DFT results

We ran MACE-MPA-0 (machine-learned potential) on SnZn<sub>4</sub>Te<sub>5</sub> in Imm2 (remark: without LO-TO splitting) and found that its ω<sub>max</sub>(Γ) is 177 1/cm.
When TaPtCuZn in F-43m is calculated with GAM (remark: without LO-TO splitting), the ω<sub>max</sub>(Γ) is 195 1/cm.
When FeGa2Si in P63/mmc (-3.6% biaxial strain in the (0001) plane, other dimensions held) is calculated with PET-OMat-S (machine-learned potential) (remark: without LO-TO splitting), the ω<sub>max</sub>(Γ) is 443 1/cm.
We ran r2SCAN on In4AlPAs4 in Imm2 (remark: without LO-TO splitting) and found that its ω<sub>max</sub>(Γ) is 375 1/cm.
We ran r2SCAN on Ni3S in Cmcm (+4.5% biaxial strain in the (001) plane, other dimensions held) (remark: without LO-TO splitting) and found that its ω<sub>max</sub>(Γ) is 362 1/cm.
We ran r2SCAN on Ba<sub>2</sub>LaSbO<sub>6</sub> in Fm-3m (remark: without LO-TO splitting) and found that its ω<sub>max</sub>(Γ) is 750 1/cm.
We ran rVV10 on Bi<sub>3</sub>S<sub>3</sub>O<sub>2</sub> in I4/mmm (+0.8% (001) biaxial strain) (remark: without LO-TO splitting) and found that its ω<sub>max</sub>(Γ) is 487 1/cm.
We ran PBEsol on tricobalt nitride in P6<sub>3</sub>22 (uniaxially strained by +0.75% along [0001]) (remark: without LO-TO splitting) and found that its ω<sub>max</sub>(Γ) is 589 1/cm.
When NaSrAlF6 in P312 is calculated with PBEsol (remark: doubtful: two programs disagree under PBEsol; without LO-TO splitting), the ω<sub>max</sub>(Γ) is 549 1/cm.
When scheelite-type bismuth orthoarsenate is calculated with HSE06 (remark: without LO-TO splitting), the ω<sub>max</sub>(Γ) is 829 1/cm.
When Ti<sub>2</sub>TaMo<sub>3</sub> in P2/m is calculated with EAM (force field) (remark: without LO-TO splitting), the ω<sub>max</sub>(Γ) is 285 1/cm.
When calcium nickel nitride in P4<sub>2</sub>/mmc is calculated with WC (remark: without LO-TO splitting), the ω<sub>max</sub>(Γ) is 876 1/cm.
We ran PBEsol on MgAgZn2Se4 in I-42m (remark: without LO-TO splitting) and found that its ω<sub>max</sub>(Γ) is 284 1/cm.
We ran r2SCAN on ordered V<sub>5</sub>In<sub>0.5</sub>Ga<sub>0.5</sub> in C2/m (-2% (100) biaxial strain) (remark: without LO-TO splitting) and found that its ω<sub>max</sub>(Γ) is 334 1/cm.
When Pb2SiGe3 in Cm is calculated with LDA (remark: without LO-TO splitting), the ω<sub>max</sub>(Γ) is 371 1/cm.
When Re4S3Se5 in P3m1 (on the lattice of W4S3Se5) is calculated with r²SCAN+D3(BJ) (remark: without LO-TO splitting), the ω<sub>max</sub>(Γ) is 359 1/cm.
We ran MACE-MPA-0 (machine-learned potential) on NiGaAs in F-43m (remark: without LO-TO splitting) and found that its ω<sub>max</sub>(Γ) is 160 1/cm.
We ran HSE06 on potassium tellurate(VI) in I4/mmm (remark: without LO-TO splitting) and found that its ω<sub>max</sub>(Γ) is 745 1/cm.
When CaPtGeSi<sub>2</sub> in I4mm (in the unit cell of CaNiGeSi<sub>2</sub>) is calculated with r2SCAN (remark: without LO-TO splitting), the ω<sub>max</sub>(Γ) is 398 1/cm.
We ran HSE06 on Zr<sub>5</sub>Ga in Cmmm (remark: without LO-TO splitting) and found that its ω<sub>max</sub>(Γ) is 193 1/cm.
We ran r2SCAN on In3GaPSb3 in Pm (remark: without LO-TO splitting) and found that its ω<sub>max</sub>(Γ) is 284 1/cm.
When Y<sub>2</sub>S<sub>2</sub>Se in Immm (+6.75% shear, axes [010] and [100]) is calculated with PET-OMAD-S (machine-learned potential) (remark: without LO-TO splitting), the ω<sub>max</sub>(Γ) is 303 1/cm.
When LiAlC in F-43m is calculated with PBEsol (remark: without LO-TO splitting), the ω<sub>max</sub>(Γ) is 594 1/cm.
We ran HSE06 on YSbO<sub>4</sub> in I4<sub>1</sub>/a (remark: without LO-TO splitting) and found that its ω<sub>max</sub>(Γ) is 752 1/cm.
We ran PBEsol on GaB<sub>2</sub>NP<sub>2</sub> in P3m1 (remark: without LO-TO splitting) and found that its ω<sub>max</sub>(Γ) is 920 1/cm.
We ran r2SCAN on Ag<sub>5</sub>Sn in C2 (-1% (100) biaxial strain) (remark: without LO-TO splitting) and found that its ω<sub>max</sub>(Γ) is 160 1/cm.
When CaAl<sub>2</sub>SeTe<sub>3</sub> in P1 is calculated with r2SCAN (remark: doubtful: the cells may differ in a second way, such as a distortion that only some of them made, so their differences needn't come from the stated change; without LO-TO splitting), the ω<sub>max</sub>(Γ) is 364 1/cm.
We ran r2SCAN on ScNbO4 in C2/m (remark: without LO-TO splitting) and found that its ω<sub>max</sub>(Γ) is 865 1/cm.
When NaGaTe2 in P-4m2 is calculated with PBEsol (remark: without LO-TO splitting), the ω<sub>max</sub>(Γ) is 231 1/cm.
When MoSiGe in P3<sub>2</sub>12 ((0001) in-plane biaxial strain of +1.5%, no out-of-plane cell relaxation) is calculated with PET-MAD-S 1.6 (machine-learned potential) (remark: without LO-TO splitting), the ω<sub>max</sub>(Γ) is 341 1/cm.
We ran PBEsol on SrThCl<sub>6</sub> in R-3 (remark: without LO-TO splitting) and found that its ω<sub>max</sub>(Γ) is 302 1/cm.
We ran SevenNet-l3i5 (machine-learned potential) on WGeSi in C2/m (remark: without LO-TO splitting) and found that its ω<sub>max</sub>(Γ) is 389 1/cm.